DFT results

GGA-PBEsol gives the band of the C-C stretch of CH3 bonded to C (mixed with the rock of CH3 bonded to C; the higher in wavenumber of 2 such; 2 modes per cell) at the reacting site after the step O-SiMe3* + [AlMe2(OiPr)]2 → O-Al2Me3(OiPr)2* + SiMe4 (earlier: SiMe3(NMe2) binds at O-H and loses NMe2 as HNMe2) on hydroxylated (101) face of α-cristobalite SiO₂ with 4.9 OH nm⁻² present as single silanols (cell area 1.6 nm²) (remark: not checked against measurements; the product may have lower forms; rough, from few k-points) an absolute IR intensity A per cell (E ∥ surface, both directions summed) of 22 km/mol.